Simulation summary

formula  space group  system  theory  result
InGa3AlAs5  Imm2  Imm2 order with 40% unlike pairs  GFN1-xTB (tight binding)  volume 23.8 A^3/atom
rhombohedral ordered Cd0.5Zn0.5Te  R3m, No. 160  under biaxial strain of -4.5% in the (0001) plane, other dimensions fixed  GGA-PBEsol  half-trace of the in-plane stress tensor (compression negative) -5.736 GPa
rhombohedral Al4Ta3C6 (aluminum tantalum carbide)  R-3m, No. 166  -  GGA-PBE  volume 11.3 A^3/atom
monoclinic GeSi2O6  C2, No. 5  -1.2% [100] uniaxial strain  GGA-PBE  a 8.704 Å; b 5.012 Å; unit-cell edge length c 5.589 Å; theoretical density 3.062 g/cm^3; mean nearest-neighbor separation 1.645 Å; smallest first-neighbour distance of silicon 1.627 Å
trigonal Sc2Ge2Te5  P-3m1, No. 164  -  LDA  CBM effective mass 0.58 m_0
orthorhombic Fe2Co3Ni3 intermetallic  Pmmm, No. 47  ε_biax = +1.5% in the (001) plane  GGA-PBE  longest Ni bond length in the first coordination shell 2.534 Å; strain perpendicular to the (001) plane -1.683 %
monoclinic GeSi2N4  P2_1/m, No. 11  uniaxial ε_[001] = +2.4%, ε⊥ = 0  GFN1-xTB (tight binding)  harmonic mean of the directional hole effective masses 2.215 m_0; energy relative to the unstrained structure 5.877 meV/atom; uniaxial tensile stress (negative in compression) 6.539 GPa
trigonal ordered Si0.5Ge0.5  P-3m1, No. 164  -4.5% [0001] uniaxial strain  Tersoff (force field)  lowest zone-center optical phonon frequency (negative if imaginary) 77.52 1/cm